| Compound | Symmetry | Method | Remark | Transverse elastic wave velocity in the polycrystal [km/s] | θD from elastic constants [K] |
|---|---|---|---|---|---|
| YSc5Ni2Zn4 | C2/m | MACE-MPA-0 (machine-learned potential) | - | 2.767 | 347.6 |
| Hf4Ta4MnRu7 | P-43m | SevenNet-l3i5 (machine-learned potential) | - | 1.673 | 222.4 |
| scandium orthoarsenate | Cmcm | PBEsol | - | 3.455 | 488.5 |
| NbV3O10 | P1 | SevenNet-0+D3(BJ) (machine-learned potential) | - | 3.300 | 493.8 |
| Nb4CoIr3Pb4 | P-43m | HISS | - | 2.353 | 291.1 |
| ScTi3AsP | Amm2 | PET-OMAD-S (machine-learned potential) | - | 3.546 | 468.9 |
| Fe3CoNi | R3m | PBEsol | not the ground state | 2.553 | 387.1 |
| Fe4Co3NiPt4 | Imm2 | MACE-MPA-0 (machine-learned potential) | - | 2.727 | 384.9 |
| Zn2AlGa3Se4S4 | P222 | SevenNet-l3i5 (machine-learned potential) | - | 2.424 | 282.3 |
| MgAg2SiTe3S | Cm | PET-MAD-S 1.6+D3(BJ) (machine-learned potential) | - | 1.686 | 186.4 |
| InAl4As4Sb | R3m | PBEsol | - | 2.815 | 318.9 |
| Fe2Pd3Pt3 | Fmmm | EAM (force field) | not the ground state | 2.165 | 302.6 |
| Ta3TiV6W2 | R3m | PET-OMAD-S (machine-learned potential) | - | 2.153 | 292.1 |
| SrCa3Pd4Ag4 | Pmm2 | r2SCAN | - | 2.069 | 252.1 |
| Ti2Pt2Co3Cu | Pm | PET-OMat-S (machine-learned potential) | - | 2.602 | 366.5 |
| AgHg2GaSe2S2 | Fmm2 | PBEsol | - | 1.585 | 182.4 |
| BaSr2Cu3As3 | R32 | r2SCAN | - | 2.642 | 304.8 |
| Sr3Co2RhIr3Ge6 | F222 | MACE-MPA-0 (machine-learned potential) | - | 2.297 | 283.6 |
| Hf4Te3Se | C2 | PET-OMat-S (machine-learned potential) | - | 2.300 | 269.8 |
| RbK2I3 | Immm | PBEsol | - | 1.313 | 122.7 |
| CsRb3TeSSe4 | Cm | MACE-MPA-0 (machine-learned potential) | - | 1.291 | 127.3 |
| NaCa3Bi2H | Immm | PBEsol | - | 2.293 | 254.6 |
| Cr2CoB2 | P4/mbm | PBEsol | - | 4.974 | 808.0 |
| K3RbCdP2 | R3m | PET-OMat-S (machine-learned potential) | - | 1.738 | 171.7 |